r2SCAN meta-GGA run on Nb₂VMn₃(112̄3) (space group No. 166) finished: vacuum work function = 4.16 eV
r2SCAN meta-GGA run on V₃Sn(2 1 1) (space group No. 223) finished: vacuum work function = 4.22 eV
r2SCAN meta-GGA run on Mn₄Ni(3 1 0) (space group No. 87) finished: vacuum work function = 4.24 eV
r2SCAN meta-GGA run on Nb₂Fe(1 1 2) (space group No. 139) finished: vacuum work function = 3.57 eV
r2SCAN meta-GGA run on TiCo₂Be(1 0 1) (space group No. 123) finished: vacuum work function = 4.41 eV
r2SCAN meta-GGA run on WAlCN (space group P63mc), (10-10) surface finished: vacuum work function = 4.06 eV
r2SCAN meta-GGA run on Fe₅Co₃Ni₂(2 0 1̄) (space group No. 10) finished: vacuum work function = 4.83 eV
r2SCAN meta-GGA run on PtHg(1 1 0) (space group No. 12) finished: vacuum work function = 4.61 eV
r2SCAN meta-GGA run on Co₅Ni₂(1 1 1) (space group No. 12) finished: vacuum work function = 4.49 eV
r2SCAN meta-GGA run on Na4Li7Cu3SnTe9 (space group C2221), (910) surface finished: vacuum work function = 4.73 eV
r2SCAN meta-GGA run on Zr₆Nb₃C₂N₇(011̄2) (space group No. 166) finished: vacuum work function = 3.14 eV
r2SCAN meta-GGA run on Lu2Co3Ru (space group P63/mmc), (10-11) surface finished: vacuum work function = 3.18 eV
r2SCAN meta-GGA run on Mn₃PdGa₈(1 1 0) (space group No. 123) finished: vacuum work function = 4.39 eV
r2SCAN meta-GGA run on Mn₂FeRu(2 1 2) (space group No. 123) finished: vacuum work function = 4.24 eV
r2SCAN meta-GGA run on Nb3Mn3ZnSi2 (space group Pnma), (021) surface finished: vacuum work function = 3.82 eV
r2SCAN meta-GGA run on Fe8Al (space group R-3), (10-10) surface finished: vacuum work function = 4.77 eV
r2SCAN meta-GGA run on Mn4Ge (space group C2/m), (112) surface finished: vacuum work function = 4.18 eV
r2SCAN+rVV10 run on NbMn2 (space group I4/mmm), (211) surface finished: vacuum work function = 3.96 eV
r2SCAN meta-GGA run on Cr₃ZnN(1 1 1) (space group No. 115) finished: vacuum work function = 4.85 eV
r2SCAN meta-GGA run on D03 Fe3Ga (space group Fm-3m), (100) surface finished: vacuum work function = 4.19 eV
DFT (PBEsol) run on YFeCuGe₂(1 0 1) (space group No. 11) finished: vacuum work function = 3.45 eV
r2SCAN meta-GGA run on L21 Co₂TiSi(3 3 1) finished: vacuum work function = 3.88 eV
r2SCAN meta-GGA run on Co₅Si₃(0 0 1) (space group No. 140) finished: vacuum work function = 4.57 eV
r2SCAN meta-GGA run on V₃Se₄(303̄1) (space group No. 176) finished: vacuum work function = 4.94 eV
r2SCAN meta-GGA run on Co3Ni4Cu (space group P4/mmm), (104) surface finished: vacuum work function = 4.97 eV
r2SCAN meta-GGA run on MoMnC(0 1 1) (space group No. 14) finished: vacuum work function = 4.12 eV
r2SCAN meta-GGA run on L12 NbRh₃(2 2 1) finished: vacuum work function = 4.52 eV
r2SCAN meta-GGA run on HfTi₂C₂(011̄5) (space group No. 166) finished: vacuum work function = 3.73 eV
r2SCAN meta-GGA run on MnNi2Al3 (space group P-3m1), (11-21) surface finished: vacuum work function = 4.08 eV
r2SCAN meta-GGA run on Mn₄CuZnGa₂(0001) (space group No. 166) finished: vacuum work function = 4.36 eV
r2SCAN+rVV10 run on HfTiMnNiSi₂(0 0 1) (space group No. 11) finished: vacuum work function = 4.56 eV
r2SCAN meta-GGA run on Y₆Ni₂Ag(0 1 1) (space group No. 71), without spin polarization finished: vacuum work function = 3.06 eV